First-principles data

monoclinic HfO2, Ta_{i} center, charge +2, spin 1/2, about C1 symmetry, nucleus: O with 3 Hf at 2.11 to 2.32 Å and 1 Ta at 2.19 Å, 2.19 Å from the atom with the most spin by DFT-HSE06 => ¹⁷O Fermi contact term -2.29 MHz, ¹⁷O dipolar hyperfine coupling T (A∥ = a_iso + 2T) -2.96 MHz, spin-up minus spin-down electron count in the atom's Voronoi cell 0.034 electrons, local p-channel spin population (PAW-sphere projection) 0.007 electrons
alpha-Al2O3 (R-3c, No. 167), Cu_{i} center, charge 0, spin 1/2, about C1 symmetry, nucleus: O with 4 Al at 1.85 to 2.02 Å, 1.85 Å from the atom with the most spin by DD-PBE0 on HSE06 geometries (remark: this charge is never the stable one) => ¹⁷O Fermi contact term -27.6 MHz, ¹⁷O dipolar hyperfine coupling T (A∥ = a_iso + 2T) -2.21 MHz, electric quadrupole interaction constant eQV_zz/h of O-17 2.50 MHz, spin-up minus spin-down electron count in the atom's Voronoi cell 0.015 electrons
monoclinic O2Zr (P2_1/c, No. 14), Fe_{Zr} center, charge +1, spin 5/2, about C1 symmetry, nucleus: O with 1 Fe at 1.96 Å and 3 Zr at 2.19 to 2.56 Å, 1.96 Å from the atom with the most spin by r²SCAN on HSE06 geometries (remark: in a test radical the isotropic part was over 25% off the all-electron value) => ¹⁷O Fermi contact term -4.96 MHz, ¹⁷O dipolar hyperfine coupling T (A∥ = a_iso + 2T) 1.60 MHz
quartz (O2Si) (P3_221, No. 154), P_{Si}–N_{O} complex, charge +1, spin 1/2, about C1 symmetry, nucleus: O with 1 P at 1.53 Å and 1 Si at 1.68 Å, 2.67 Å from the atom with the most spin by r²SCAN on HSE06 geometries (remark: in a test radical the isotropic part was over 25% off the all-electron value) => ¹⁷O Fermi contact term 1.64 MHz, ¹⁷O dipolar hyperfine coupling T (A∥ = a_iso + 2T) -1.30 MHz
GaInO4Zn (P2/m, No. 10), H_{i}–V_{In} complex, Ga and Zn ordered in rows, charge -1, spin 1/2, on the In site with 6 O at a mean 2.19 Å, about Cs symmetry, nucleus: O with 1 Zn at 2.02 Å and 2 In at 2.22 to 2.23 Å, with the most spin by DD-PBE0 on HSE06 geometries => ¹⁷O Fermi contact term -50.1 MHz, ¹⁷O dipolar hyperfine coupling T (A∥ = a_iso + 2T) -133 MHz, electric quadrupole interaction constant eQV_zz/h of O-17 -14.6 MHz, spin-up minus spin-down electron count in the atom's Voronoi cell 0.923 electrons
HfO4Zr (Pc, No. 7), Al_{Zr} center, polar orthorhombic phase, Hf and Zr in alternate (001) planes, charge 0, spin 1/2, about C1 symmetry, nucleus: O with 2 Zr at 2.00 to 2.26 Å and 1 Hf at 2.13 Å, 2.68 Å from the atom with the most spin by r²SCAN on HSE06 geometries (remark: a lower, rearranged state exists; in a test radical the isotropic part was over 25% off the all-electron value) => ¹⁷O Fermi contact term -12.8 MHz, ¹⁷O dipolar hyperfine coupling T (A∥ = a_iso + 2T) -11.3 MHz
OZn, V_{Zn}–N_{O} complex, charge -2, spin 1/2, about Cs symmetry, nucleus: O with 4 Zn at 1.95 to 2.03 Å, 3.12 Å from the atom with the most spin, mean of 2 alike by r²SCAN on HSE06 geometries (remark: in a test radical the isotropic part was over 25% off the all-electron value) => ¹⁷O Fermi contact term -2.17 MHz, ¹⁷O dipolar hyperfine coupling T (A∥ = a_iso + 2T) -1.58 MHz
HfO4Si (I4_1/amd, No. 141), H_{i}–N_{O} complex, charge +1, spin 1/2, about C1 symmetry, nucleus: O with 1 Si at 1.61 Å and 2 Hf at 2.18 to 2.26 Å, 2.54 Å from the atom with the most spin by r²SCAN on HSE06 geometries (remark: this charge is never the stable one; in a test radical the isotropic part was over 25% off the all-electron value) => ¹⁷O Fermi contact term -9.34 MHz, ¹⁷O dipolar hyperfine coupling T (A∥ = a_iso + 2T) -8.26 MHz